First-principles data

compound  case  theory  Al-H bond length of the newly formed bond in the product [Å]
alpha-cristobalite SiO2 (101) surface, single silanol coverage 4.9 /nm²  reaction O-AlMe(OiPr)* → O-AlHMe* + Me2C=O (β-hydride elimination; following O-H* + AlMe2(OiPr) → O-AlMe(OiPr)* + CH4; the grafted Al is bonded to one O and one OH of the surface), A = 1.63 nm² per surface cell  r2SCAN+rVV10  1.61